Calculated properties

Task: estimate the MACE-MPA-0 (machine-learned potential) result for Ti6MoCo5 (Immm).
Answer: cell volume per atom 13.6 Å³/atom

Q: What does r²SCAN-L give for In at the Si position (site 1 of 5) in VCo2NiSi5 (P3m1, No. 156) (substitution level 1/20)?
A: The D(E) averaged from about 0.4 eV below to about 0.4 eV above E_F is 0.328 states/eV per atom.

Q: What does GGA-PBEsol give for the (001) surface of CoPd2Ni5 (Immm) (15.0 Å film)?
A: The surface energy γ is 2.40 J/m².

Task: estimate the mTASK result for the (110) surface of ZrNiCuAl (F-43m) (8.6 Å film).
Answer: calculated band gap E_g 0.00 eV

Q: What does GGA-PBEsol give for the (311) surface plane of A15 tungsten (3.6 Å slab)?
A: The WF is 4.70 eV.
In experiments on W (bcc, Im-3m), the work function is 4.5 eV (single crystal, (311) face, probe-hole field emission microscopy).

Task: estimate the HSE result for Pt at the Au position (site 1 of 3) in La2Au4Al3Si (P-4m2, No. 115) (substitution level 1/16).
Answer: substitution energy E_sub -0.95 eV

Task: estimate the HSE result for the (100) surface plane of Rb2PBr5 (I4mm, No. 107) (7.7 Å slab).
Answer: electron affinity χ 2.78 eV

Task: estimate the HSE result for a (100)-oriented film of CaAu2In2 (thickness t ≈ 9 Å (ordered-cell indices), Sn substitution at the outermost In sites).
Answer: D(E) averaged from about 0.2 eV below to about 0.2 eV above E_F 0.480 states/eV per atom

Task: estimate the rev-vdW-DF2 result for the (001) surface of Au5Ag2 (C2/c) (3.7 Å film).
Answer: WF 5.00 eV

Q: What does r²SCAN give for SrNiSi2 (R-3m, No. 166)?
A: The D(E) averaged from about 0.4 eV below to about 0.4 eV above E_F is 0.334 states/eV per atom.

Q: What does PET-OMat-S (machine-learned potential) give for CrPt5 (Cmmm) (remark: without LO-TO splitting)?
A: The maximum zone-center phonon frequency (no LO-TO splitting) is 200 cm-1.

Task: estimate the SevenNet-0 (machine-learned potential) result for MnFe2PdNi2 (P4/mmm, No. 123).
Answer: min. optical phonon freq. at Γ (imag. as negative) 72.20 cm-1

Task: estimate the GGA-PBEsol result for Ba6PtS5 (C2/m, No. 12) (remark: doubtful).
Answer: directional harmonic mean hole mass ⟨1/m_h*⟩⁻¹ 1.001 mₑ

Task: estimate the GGA-PBEsol result for In at the Zn position (site 3 of 3) in MgZn3Se3Te (R3m, No. 160) (substitution level 1/12).
Answer: substitution energy E_sub 1.35 eV

Q: What does GGA-PBEsol give for PbCdSn2S4 (C2/m, No. 12)?
A: The E_f is -0.49 eV per atom.

Q: What does HSE give for a (100) film of Zn2Ge3O8 (about 10 Å thick (on the ordered crystal's own axes))?
A: The IP is 7.76 eV.

Task: estimate the r²SCAN result for YGaCO (C2/m, No. 12).
Answer: calculated band gap E_g 1.15 eV

Task: estimate the GGA-PBEsol result for Cd at the Hg position in CuHgF5 (P-1, No. 2) (substitution level 1/4) (remark: doubtful).
Answer: total spin magnetic moment of the cell 0.000 μB

Task: estimate the HSE12s result for the (110) surface plane of PdAuSn (I4mm, No. 107) (15.0 Å slab).
Answer: calculated band gap E_g 0.00 eV

Task: estimate the rev-vdW-DF2 result for I substituting for Se (site 3 of 3) in NbMo3S2Se6 (P-6m2) (1 in 18) (remark: doubtful: it includes the strain energy of another functional's geometry).
Answer: substitution energy E_sub 1.46 eV

Task: estimate the HSE result for In at the Cu position in CuTi2Te4 (I41/amd, No. 141) (substitution level 1/4) (remark: doubtful: it includes the strain energy of another functional's geometry).
Answer: substitution energy E_sub -0.90 eV

Task: estimate the GGA-PBEsol result for Mo9Pt2Ag (P2/m, No. 10).
Answer: D(E) averaged from about 0.4 eV below to about 0.4 eV above E_F 0.783 states/eV per atom

Q: What does vdW-DF-cx give for a (001) film of Sr2PdIn2 (about 11 Å thick (on the ordered crystal's own axes), with Sn for the outermost In)?
A: The D(E) averaged from about 0.2 eV below to about 0.2 eV above E_F is 0.537 states/eV per atom.

Task: estimate the SevenNet-0 (machine-learned potential) result for neutral Ta on the W site (site 2 of 2) in TaW2SnS8 (P3m1, No. 156) (36-atom supercell, referenced to the pure elements) (remark: doubtful: it includes the strain energy of another functional's geometry).
Answer: defect formation energy -0.71 eV